Rb<sub>2</sub>FeO<sub>4</sub> (Pnma) | r²SCAN+U | density: 3.78 g/cm³
Y<sub>3</sub>CoPd<sub>2</sub>Pb<sub>3</sub> (P-62m) | r2SCAN | energy of formation: -0.64 eV per atom